First-principles data

BeAg₂SnTe₄ in I-4, No. 82; MACE-MPA-0 (machine-learned potential); shear modulus (Hill average): 14.02 GPa; Young's modulus (Hill average): 37.70 GPa; elastic constant C11: 51.39 GPa; elastic constant C12: 34.78 GPa; elastic constant C13: 34.95 GPa; elastic constant C33: 50.92 GPa